- α-cristobalite SiO2(101) with 4.9 single silanols per nm², C atom (in C8H12Ir; bonded to 2 H and 2 C; one of 4 alike) of the adsorbed product of the step O-H* + Ir(EtCp)(cod) → O-Ir(cod)* + EtCpH (cod = 1,5-cyclooctadiene), coverage 0.61 per nm²: HSE06 ΔSCF on r²SCAN+rVV10 geometries (remark: not checked against measurements; the product may have lower forms) core-level C 1s binding-energy shift (relative to C bonded to 2 H and 2 C in gaseous Ir(EtCp)(cod), 1.50 and 1.52 Å from its heavy neighbours) -0.43 eV
- adsorbate-free Ru (0001) facet, C atom (bonded to 2 H, O and C; one of 4 alike) of intact adsorbed Si(OEt)4, coverage 0.99 per nm²: PBEsol ΔSCF on r²SCAN+rVV10 geometries (remark: not checked against measurements; the hole is probably overscreened in this small cell) core-level C 1s binding-energy shift (relative to C bonded to 2 H, O and C in gaseous Si(OEt)4, after adding the adsorbate-free surface's work function) -0.16 eV